Computed values

Calculations on Sn2ZrO6 (space group P-31m) with SevenNet-l3i5 (machine-learned potential) yield a C44 of 111.0 GPa, a ν_H of 0.300, a polycrystalline P-wave velocity of 6.884 km/s, a v_t (polycrystal) of 3.680 km/s and a θ_D^el of 524.9 K.